Computed values

Compound & Space group & Method & Result \\
\hline
C5H5CoN5O3 & P-1 & r2SCAN+rVV10 & N 2p orbital occupancy per atom 3.2; occupied N 2p band centre relative to the VBM -5.48 eV; H 1s orbital occupancy per atom 0.5; occupied H 1s band centre relative to the VBM -7.57 eV \\
La2ZnTiO6 (lanthanum zinc titanate) & R-3 & r2SCAN & La 5d orbital occupancy per atom 1.1; occupied La 5d band centre relative to the VBM -2.82 eV; La 4f orbital occupancy per atom 0.2; occupied La 4f band centre relative to the VBM -1.91 eV; Zn 3d orbital occupancy per atom 9.9; occupied Zn 3d band centre relative to the VBM -4.27 eV \\
Y-Pd-Ga compound Y4Pd3Ga & Pmm2 & r2SCAN & Y 4d orbital occupancy per atom 1.9; occupied Y 4d band centre relative to E_F -2.13 eV; Pd 4d orbital occupancy per atom 9.3; occupied Pd 4d band centre relative to E_F -3.47 eV; Ga 4s orbital occupancy per atom 1.2; occupied Ga 4s band centre relative to E_F -6.36 eV \\
strontium palladium gold germanide SrPdAu2Ge & Imm2 & r2SCAN & Ge 4p orbital occupancy per atom 3.2; occupied Ge 4p band centre relative to E_F -3.42 eV \\